r²SCAN gives B2Fe5Si (space group I4/mcm) a direction-averaged coefficient of linear thermal expansion (CLTE) at 300 K of 7.9 ppm/K, a mean CLTE, 300 K to 1000 K of 9.0 ppm/K, an α_L (full QHA, 300 K) of 8.2 ppm/K, an electronic part of the thermal expansion of -0.2 ppm/K, a thermodynamic Gruneisen parameter (300 K) of 1.38 and a thermal pressure coefficient at 300 K of 4.7 MPa/K. r²SCAN gives GeSn3 (space group P-4m2) a direction-averaged coefficient of linear thermal expansion (CLTE) at 300 K of 6.7 ppm/K, a mean CLTE, 300 K to 1000 K of 7.1 ppm/K, an α_L (full QHA, 300 K) of 6.9 ppm/K, an electronic part of the thermal expansion of 0.1 ppm/K, a thermodynamic Gruneisen parameter (300 K) of 0.76 and a thermal pressure coefficient at 300 K of 0.94 MPa/K. r²SCAN predicts that MnP-type ZrTe (space group Pnma) has a direction-averaged coefficient of linear thermal expansion (CLTE) at 300 K of 10.0 ppm/K, a mean CLTE, 300 K to 1000 K of 10.4 ppm/K, an α_L (full QHA, 300 K) of 10.5 ppm/K, an electronic part of the thermal expansion of 0.1 ppm/K, a thermodynamic Gruneisen parameter (300 K) of 1.64 and a thermal pressure coefficient at 300 K of 2.7 MPa/K. r²SCAN gives Al4C4Si (space group P63mc) a direction-averaged coefficient of linear thermal expansion (CLTE) at 300 K of 4.7 ppm/K, a mean CLTE, 300 K to 1000 K of 6.7 ppm/K, an α_L (full QHA, 300 K) of 4.8 ppm/K, a thermodynamic Gruneisen parameter (300 K) of 1.05, a thermal pressure coefficient at 300 K of 2.5 MPa/K and a zero-point volume expansion of 0.89 % of volume. In experiments on it, the linear thermal expansion coefficient is 6.2 10⁻⁶/K. r²SCAN predicts that ZrTiAs (space group I4/mmm) has a direction-averaged coefficient of linear thermal expansion (CLTE) at 300 K of 7.9 ppm/K, a mean CLTE, 300 K to 1000 K of 8.5 ppm/K, an α_L (full QHA, 300 K) of 8.2 ppm/K, an electronic part of the thermal expansion of 0.1 ppm/K, a thermodynamic Gruneisen parameter (300 K) of 1.55 and a thermal pressure coefficient at 300 K of 3.4 MPa/K. r²SCAN predicts that manganese monogermanide (space group P213) has a direction-averaged coefficient of linear thermal expansion (CLTE) at 300 K of 27.0 ppm/K, an α_L (full QHA, 300 K) of 33.0 ppm/K, an electronic part of the thermal expansion of 0.3 ppm/K, a thermodynamic Gruneisen parameter (300 K) of 2.07, a thermal pressure coefficient at 300 K of 5.7 MPa/K and a zero-point volume expansion of 0.93 % of volume. r²SCAN predicts that MoRu7 (space group P-6m2) has a direction-averaged coefficient of linear thermal expansion (CLTE) at 300 K of 6.2 ppm/K, a mean CLTE, 300 K to 1000 K of 6.7 ppm/K, an α_L (full QHA, 300 K) of 6.5 ppm/K, an electronic part of the thermal expansion of 0.1 ppm/K, a thermodynamic Gruneisen parameter (300 K) of 2.12 and a thermal pressure coefficient at 300 K of 6.0 MPa/K. r²SCAN predicts that AlPSeZn (space group R3m) has a direction-averaged coefficient of linear thermal expansion (CLTE) at 300 K of 5.7 ppm/K, a mean CLTE, 300 K to 1000 K of 6.5 ppm/K, an α_L (full QHA, 300 K) of 5.9 ppm/K, a thermodynamic Gruneisen parameter (300 K) of 0.77, a thermal pressure coefficient at 300 K of 1.3 MPa/K and a zero-point volume expansion of 0.47 % of volume.